First-principles data

r2SCAN+rVV10 predicts that the etch step (*Si)GeCl3 + Cl(g) → *Si• + GeCl4(g) (Cl• breaking the last Ge-Si back bond, from the Ge side; once the site has reacted with 2 Cl2) on Si0.5Ge0.5(100)-(2×1), with one Cl on each dimer atom (at a site where one Ge atom starts bonded to Cl at 2.17, Cl at 2.18, Cl at 2.19, Si at 2.53 Å, 1.22 nm² cell) (remark: includes the strain of a crowded layer; one random arrangement of the alloy) has a Ge-Cl separation at the saddle point (bond formed in the reaction) of 2.93 Å, an interatomic Ge-Si distance in the activated complex (bond cleaved by the reaction) of 2.63 Å and a lower bound on the imaginary frequency of the first-order saddle point of 163 cm-1.